| compound | space group | system | functional | solution energy of Ta on the V site [eV] | heat of solution of tantalum on the vanadium sublattice at the solubility limit [eV] | change in supercell volume on replacing one vanadium atom with tantalum [Å³] | binding energy E_bind of the Ta–vacancy pair (Ta on the V sublattice) [eV] |
|---|---|---|---|---|---|---|---|
| trigonal vanadium hemicarbide (V₂C) | P-3m1 | Ta in dilute solid solution | r²SCAN | -0.13 | 0.36 | 4.9 | 0.27 |